CuTaF₆ in #148 by r²SCAN -> energy separation between the two highest valence bands 0.00 eV
AgAsO3 in C2/m by r²SCAN -> energy separation between the two highest valence bands 0.21 eV
Cs₂VSe₂S in #12 by r2SCAN+rVV10 -> energy separation between the two highest valence bands 0.89 eV
La₂Hf₂O₇ in #36 by r²SCAN -> energy separation between the two highest valence bands 0.00 eV
TlSrLaBr₆ in #163 by r2SCAN+rVV10 -> energy separation between the two highest valence bands 0.37 eV
SbTeAt in C2/m by r2SCAN+rVV10 -> energy separation between the two highest valence bands 0.03 eV
Cd₂TeS in #115 by r2SCAN+rVV10 -> energy separation between the two highest valence bands 0.00 eV
Lu₂PbAt₂ in #164 by r2SCAN+rVV10 -> energy separation between the two highest valence bands 0.00 eV
BaCdAsF in #129 by r²SCAN -> energy separation between the two highest valence bands 0.00 eV
LiBi3S5 in C2/m by r²SCAN -> energy separation between the two highest valence bands 0.04 eV
Tl₂US₄ in #55 by r2SCAN+rVV10 -> energy separation between the two highest valence bands 0.07 eV
Tl2BiInCl6 in R3 by r2SCAN+rVV10 -> energy separation between the two highest valence bands 1.34 eV
C₄H₁₀O₃S in #14 by r2SCAN+rVV10 -> energy separation between the two highest valence bands 0.00 eV
Li₄AgCl₅ in #156 by r²SCAN -> energy separation between the two highest valence bands 0.00 eV
RbPb₂BiCl₈ in #10 by r2SCAN+rVV10 -> energy separation between the two highest valence bands 0.58 eV
Ba₂Se₃ in #12 by r2SCAN+rVV10 -> energy separation between the two highest valence bands 0.42 eV
RbTlSe₃ in #36 by r2SCAN+rVV10 -> energy separation between the two highest valence bands 0.37 eV
C₁₂H₁₁IN₂S in #9 by r2SCAN+rVV10 -> energy separation between the two highest valence bands 0.02 eV
Ac₂ScGaO₆ in #225 by r²SCAN -> energy separation between the two highest valence bands 0.00 eV
Zn₅SeS₄ in #119 by r²SCAN -> energy separation between the two highest valence bands 0.00 eV
CdTiO3 in Pmc21 by r²SCAN -> energy separation between the two highest valence bands 0.02 eV
C₂₄H₁₈N₆O₂ in #2 by r2SCAN+rVV10 -> energy separation between the two highest valence bands 0.03 eV
half-Heusler ZrNiSn by r²SCAN -> energy separation between the two highest valence bands 0.00 eV
Cs₆AuH₅ in #12 by r2SCAN+rVV10 -> energy separation between the two highest valence bands 0.21 eV